* amorphous In-Ga-Zn oxide (In:Ga:Zn = 3:2:1), H atom (neighbours Ga at 1.62 Å (which has 4 O), In at 2.19 Å (5 O); nearest O at 2.51 and 2.52 Å) at an O vacancy holding one H (charge -1; as H on metal; the missing O was bonded to 2 In and 1 Ga; nearest metals Ga at 1.9 Å, In at 2.3 Å, In at 2.3 Å, In at 3.3 Å and In at 3.5 Å): HSE06 on r²SCAN geometries (remark: such values missed their lab check, which had only other elements; a learned potential made the glass; it may ionize in a larger cell; metals trap two of the electrons, and in HSE06 such forms are almost never as stable as charge +1) NQCC C_Q for ²H 0.055 MHz, asymmetry parameter of the nuclear quadrupole interaction 0.57
* amorphous In-Ga-Zn oxide (In:Ga:Zn = 1:2:1), H atom (neighbours Ga at 1.58 Å (which has 3 O), Ga at 1.98 Å (4 O); nearest O at 2.35 and 2.54 Å) at an O vacancy with one H 2.4 Å away (charge -1; as H on metal; the missing O was bonded to 3 Ga; the metals nearest to the vacant site are Ga at 1.4 Å, Zn at 2.0 Å, Ga at 2.3 Å, Zn at 3.0 Å and Ga at 3.2 Å): LAK on r²SCAN geometries (remark: such values missed their lab check, which had only other elements; a learned potential made the glass; metals trap two of the electrons, and in HSE06 such forms are almost never as stable as charge +1) NQCC C_Q for ²H 0.074 MHz, asymmetry parameter of the nuclear quadrupole interaction 0.31
* glassy Ga<sub>2</sub>O<sub>3</sub>, H atom (of a hydroxyl; nearest O at 0.976 and 2.17 Å; its O has Ga at 1.88 Å (which has 4 O), Ga at 1.94 Å (5 O)) at interstitial H (charge +1; as a hydroxyl; nearest metals Ga at 2.4 Å, Ga at 2.5 Å, Ga at 3.0 Å, Ga at 3.1 Å and Ga at 3.2 Å): LAK on r²SCAN geometries (remark: such values missed their lab check, which had only other elements; a learned potential made the glass) NQCC C_Q for ²H 0.263 MHz, asymmetry parameter of the nuclear quadrupole interaction 0.09
* a-In-Zn-O (cation ratio In:Zn = 5:1), H atom (neighbours In at 1.85 Å (which has 4 O), In at 2.12 Å (5 O), In at 2.25 Å (5 O); nearest O at 2.56 and 2.58 Å) at an O vacancy holding two H (charge 0; as two H on metals; the missing O was bonded to 3 In; nearest metals In at 2.0 Å, In at 2.1 Å, In at 2.2 Å, In at 3.3 Å and Zn at 3.3 Å): HSE06 on r²SCAN geometries (remark: such values missed their lab check, which had only other elements; a learned potential made the glass) NQCC C_Q for ²H 0.054 MHz, asymmetry parameter of the nuclear quadrupole interaction 0.39
* a-Ga-Zn-O (cation ratio Ga:Zn = 5:1), H atom (neighbours Ga at 1.62 Å (which has 3 O), Zn at 1.79 Å (3 O); nearest O at 2.56 and 2.64 Å) at an O vacancy with one H 2.2 Å away (charge -1; as H on metal; the missing O was bonded to 2 Ga and 1 Zn; the metals nearest to the vacant site are Ga at 1.6 Å, Ga at 1.7 Å, Zn at 2.4 Å, Ga at 3.0 Å and Ga at 3.1 Å): HSE06 on r²SCAN geometries (remark: such values missed their lab check, which had only other elements; a learned potential made the glass; metals trap two of the electrons) NQCC C_Q for ²H 0.086 MHz, asymmetry parameter of the nuclear quadrupole interaction 0.11
* amorphous phase of In-Ga-Zn-O with 2:3:1 cation stoichiometry, H atom (neighbours Ga at 1.63 Å (which has 4 O); nearest O at 2.54 and 2.67 Å) at an O vacancy holding one H (charge +1; as H on metal; the missing O was bonded to 1 In and 2 Ga; nearest metals Ga at 1.6 Å, In at 2.5 Å, Ga at 2.8 Å, Ga at 2.8 Å and In at 3.2 Å): LAK on r²SCAN geometries (remark: such values missed their lab check, which had only other elements; a learned potential made the glass; includes a lasting rearrangement of the glass) NQCC C_Q for ²H 0.066 MHz, asymmetry parameter of the nuclear quadrupole interaction 0.06
* a-In-Ga-O (cation ratio In:Ga = 2:1), H atom (neighbours In at 1.73 Å (which has 4 O); nearest O at 2.26 and 2.67 Å; H at 1.287 Å) at two interstitial H from a split H2 (charge 0; as one H on metal and a hydroxyl; the metals nearest to either H are In at 1.7 Å, Ga at 2.5 Å, In at 2.7 Å, In at 2.8 Å and In at 3.0 Å): r²SCAN (remark: such values missed their lab check, which had only other elements; a learned potential made the glass) NQCC C_Q for ²H 0.070 MHz, asymmetry parameter of the nuclear quadrupole interaction 0.23
* amorphous phase of In-Ga-Zn-O with 2:1:3 cation stoichiometry, H atom (neighbours Zn at 1.60 Å (which has 3 O), Zn at 1.87 Å (4 O); nearest O at 2.43 and 2.51 Å) at an O vacancy holding two H (charge 0; as two H on metals; the missing O was bonded to 2 In and 2 Zn; nearest metals In at 2.2 Å, In at 2.2 Å, Zn at 2.4 Å, Zn at 3.1 Å and Zn at 3.1 Å): HSE06 on r²SCAN geometries (remark: such values missed their lab check, which had only other elements; a learned potential made the glass) NQCC C_Q for ²H 0.052 MHz, asymmetry parameter of the nuclear quadrupole interaction 0.59
* a-In-Ga-O (cation ratio In:Ga = 1:2), H atom (neighbours Ga at 1.59 Å (which has 3 O), Ga at 2.00 Å (4 O); nearest O at 2.52 and 2.55 Å) at an O vacancy holding one H (charge -1; as H on metal; the missing O was bonded to 3 Ga; nearest metals Ga at 1.6 Å, Ga at 2.1 Å, Ga at 2.9 Å, In at 3.1 Å and In at 3.4 Å): r²SCAN (remark: such values missed their lab check, which had only other elements; a learned potential made the glass; metals trap two of the electrons, and in HSE06 such forms are almost never as stable as charge +1; includes a lasting rearrangement of the glass) NQCC C_Q for ²H 0.084 MHz, asymmetry parameter of the nuclear quadrupole interaction 0.11
* a-Ga-Zn-O (cation ratio Ga:Zn = 1:1), H atom (neighbours Ga at 1.63 Å (which has 5 O), Zn at 2.19 Å (4 O); nearest O at 2.50 and 2.51 Å) at interstitial H (charge -1; as H on metal; nearest metals Ga at 1.6 Å, Zn at 2.2 Å, Ga at 2.5 Å, Zn at 2.9 Å and Zn at 3.0 Å): LAK on r²SCAN geometries (remark: such values missed their lab check, which had only other elements; a learned potential made the glass; usually not the lowest form at this charge) NQCC C_Q for ²H 0.059 MHz, asymmetry parameter of the nuclear quadrupole interaction 0.13
* amorphous phase of InGaZnO<sub>4</sub> (270 K/ps quench), H atom (of a hydroxyl; nearest O at 0.974 and 2.35 Å; its O has Ga at 1.85 Å (which has 4 O), Zn at 2.00 Å (4 O)) at interstitial H (charge +1; as a hydroxyl; nearest metals Ga at 2.4 Å, Zn at 2.5 Å, Ga at 3.2 Å, Ga at 3.3 Å and In at 3.4 Å): LAK on r²SCAN geometries (remark: such values missed their lab check, which had only other elements; a learned potential made the glass) NQCC C_Q for ²H 0.273 MHz, asymmetry parameter of the nuclear quadrupole interaction 0.05
* glassy In<sub>2</sub>O<sub>3</sub>, H atom (neighbours In at 1.72 Å (which has 5 O); nearest O at 2.53 and 2.72 Å) at interstitial H (charge -1; as H on metal; nearest metals In at 1.7 Å, In at 3.1 Å, In at 3.1 Å, In at 3.2 Å and In at 3.5 Å): HSE06 on r²SCAN geometries (remark: such values missed their lab check, which had only other elements; a learned potential made the glass; usually not the lowest form at this charge; includes a lasting rearrangement of the glass) NQCC C_Q for ²H 0.059 MHz, asymmetry parameter of the nuclear quadrupole interaction 0.07
* a-Ga-Zn-O (cation ratio Ga:Zn = 1:2), H atom (of a hydroxyl; nearest O at 0.970 and 2.91 Å; its O has Ga at 2.02 Å (which has 4 O), Zn at 2.03 Å (4 O), Zn at 2.24 Å (5 O); H at 1.88 Å) at an O vacancy holding two H (charge +2; as one H on metal and a hydroxyl; the missing O was bonded to 1 Ga and 3 Zn; nearest metals Ga at 1.7 Å, Zn at 2.3 Å, Zn at 2.8 Å, Zn at 3.0 Å and Zn at 3.4 Å): r²SCAN (remark: such values missed their lab check, which had only other elements; a learned potential made the glass) NQCC C_Q for ²H 0.288 MHz, asymmetry parameter of the nuclear quadrupole interaction 0.02
* a-In-Ga-O (cation ratio In:Ga = 1:1), H atom (neighbours In at 1.81 Å (which has 5 O); nearest O at 2.48 and 2.50 Å) at an O vacancy holding one H (charge -1; as H on metal; the missing O was bonded to 2 In and 1 Ga; nearest metals Ga at 1.5 Å, In at 1.8 Å, In at 2.3 Å, Ga at 3.0 Å and Ga at 3.3 Å): r²SCAN (remark: such values missed their lab check, which had only other elements; a learned potential made the glass; it may ionize in a larger cell; metals trap two of the electrons, and in HSE06 such forms are almost never as stable as charge +1) NQCC C_Q for ²H 0.043 MHz, asymmetry parameter of the nuclear quadrupole interaction 0.32
* amorphous phase of In-Ga-Zn-O with 1:3:2 cation stoichiometry, H atom (neighbours Ga at 1.69 Å (which has 4 O), Zn at 1.85 Å (4 O), Zn at 1.87 Å (5 O); nearest O at 2.23 and 2.33 Å) at an O vacancy with one H 3.9 Å away (charge -1; as H on metal; the missing O was bonded to 1 Ga and 3 Zn; the metals nearest to the vacant site are Ga at 1.6 Å, Zn at 1.6 Å, Ga at 2.0 Å, Ga at 3.2 Å and Ga at 3.3 Å): LAK on r²SCAN geometries (remark: such values missed their lab check, which had only other elements; a learned potential made the glass; it may ionize in a larger cell; metals trap two of the electrons, and in HSE06 such forms are almost never as stable as charge +1) NQCC C_Q for ²H -0.041 MHz, asymmetry parameter of the nuclear quadrupole interaction 0.59
* amorphous phase of In-Ga-Zn-O with 10:1:1 cation stoichiometry, H atom (of a hydroxyl; nearest O at 0.977 and 1.98 Å; its O has In at 2.14 Å (which has 5 O), In at 2.20 Å (6 O)) at interstitial H (charge +1; as a hydroxyl; nearest metals In at 2.6 Å, Ga at 2.7 Å, In at 2.7 Å, In at 3.3 Å and In at 3.4 Å): LAK on r²SCAN geometries (remark: such values missed their lab check, which had only other elements; a learned potential made the glass; includes a lasting rearrangement of the glass) NQCC C_Q for ²H 0.259 MHz, asymmetry parameter of the nuclear quadrupole interaction 0.09
* amorphous In-Ga oxide (In:Ga = 1:5), H atom (of a hydroxyl; nearest O at 0.972 and 2.09 Å; its O has Ga at 1.89 Å (which has 4 O), Ga at 1.91 Å (5 O)) at interstitial H (charge -1; as a hydroxyl; nearest metals Ga at 2.5 Å, Ga at 2.6 Å, Ga at 2.8 Å, Ga at 3.0 Å and Ga at 3.2 Å): HSE06 on r²SCAN geometries (remark: such values missed their lab check, which had only other elements; a learned potential made the glass; metals trap two of the electrons, and in HSE06 such forms are almost never as stable as charge +1; includes a lasting rearrangement of the glass) NQCC C_Q for ²H 0.273 MHz, asymmetry parameter of the nuclear quadrupole interaction 0.09
* a-In-Zn-O (cation ratio In:Zn = 1:1), H atom (of a hydroxyl; nearest O at 1.001 and 1.60 Å; its O has Zn at 2.01 Å (which has 3 O), In at 2.17 Å (5 O)) at an O vacancy holding two H (charge +2; as one H on metal and a hydroxyl; the missing O was bonded to 3 In and 1 Zn; nearest metals Zn at 1.8 Å, In at 2.2 Å, In at 2.3 Å, In at 2.8 Å and In at 3.0 Å): HSE06 on r²SCAN geometries (remark: such values missed their lab check, which had only other elements; a learned potential made the glass) NQCC C_Q for ²H 0.189 MHz, asymmetry parameter of the nuclear quadrupole interaction 0.07
* a-Ga-Zn-O (cation ratio Ga:Zn = 2:1), H atom (of a hydroxyl; nearest O at 0.975 and 2.20 Å; its O has Ga at 2.03 Å (which has 5 O), Ga at 2.04 Å (5 O), Zn at 2.11 Å (4 O)) at an O vacancy holding two H (charge +2; as one H on metal and a hydroxyl; the missing O was bonded to 2 Ga and 1 Zn; nearest metals Zn at 1.7 Å, Ga at 1.8 Å, Ga at 3.1 Å, Ga at 3.3 Å and Ga at 3.3 Å): LAK on r²SCAN geometries (remark: such values missed their lab check, which had only other elements; a learned potential made the glass; includes a lasting rearrangement of the glass) NQCC C_Q for ²H 0.269 MHz, asymmetry parameter of the nuclear quadrupole interaction 0.03
* a-In-Zn-O (cation ratio In:Zn = 1:3), H atom (neighbours Zn at 1.76 Å (which has 3 O), Zn at 1.80 Å (3 O), Zn at 1.91 Å (3 O); nearest O at 2.77 and 2.84 Å) at an O vacancy holding two H (charge +2; as one H on metal and a hydroxyl; the missing O was bonded to 4 Zn; nearest metals Zn at 1.9 Å, Zn at 1.9 Å, Zn at 2.1 Å, Zn at 3.2 Å and Zn at 3.4 Å): HSE06 on r²SCAN geometries (remark: such values missed their lab check, which had only other elements; a learned potential made the glass) NQCC C_Q for ²H -0.040 MHz, asymmetry parameter of the nuclear quadrupole interaction 0.55
* a-Ga-Zn-O (cation ratio Ga:Zn = 1:5), H atom (of a hydroxyl; nearest O at 0.968 and 3.02 Å; its O has Zn at 2.02 Å (which has 4 O), Zn at 2.10 Å (4 O), Zn at 2.10 Å (4 O)) at an O vacancy holding two H (charge +2; as one H on metal and a hydroxyl; the missing O was bonded to 1 Ga and 3 Zn; nearest metals Ga at 1.8 Å, Zn at 1.9 Å, Zn at 2.5 Å, Ga at 3.2 Å and Zn at 3.2 Å): HSE06 on r²SCAN geometries (remark: such values missed their lab check, which had only other elements; a learned potential made the glass) NQCC C_Q for ²H 0.302 MHz, asymmetry parameter of the nuclear quadrupole interaction 0.02
* amorphous In-Zn oxide (In:Zn = 1:5), H atom (of a hydroxyl; nearest O at 0.976 and 1.85 Å; its O has Zn at 1.96 Å (which has 4 O), Zn at 2.00 Å (4 O), Zn at 2.21 Å (5 O)) at interstitial H (charge -1; as a hydroxyl; nearest metals Zn at 2.3 Å, Zn at 2.5 Å, Zn at 2.5 Å, Zn at 2.5 Å and In at 2.8 Å): HSE06 on r²SCAN geometries (remark: such values missed their lab check, which had only other elements; a learned potential made the glass; it may ionize in a larger cell; metals trap two of the electrons, and in HSE06 such forms are almost never as stable as charge +1; includes a lasting rearrangement of the glass) NQCC C_Q for ²H 0.259 MHz, asymmetry parameter of the nuclear quadrupole interaction 0.06